When Se substituting for Cl in Rb2TcCl6 (Fm-3m) (1 in 24) is calculated with r2SCAN+SOC, the density of states within about 0.4 eV of the Fermi level is 0.741 states/eV per atom.
We ran r2SCAN+SOC on potassium on the strontium site in Sr2CaPt7Si2 (C2/m) (1 in every 6 substituted) and found that its density of states within about 0.4 eV of the Fermi level is 0.331 states/eV per atom.
When Ru6IrAg (P4/mmm) is calculated with r2SCAN-L, the density of states within about 0.4 eV of the Fermi level is 1.206 states/eV per atom.
When nickel on the germanium site in tungsten digermanide (WGe2) (I4/mmm) (25% Ni doping) is calculated with optB86b-vdW, the density of states within about 0.4 eV of the Fermi level is 0.860 states/eV per atom.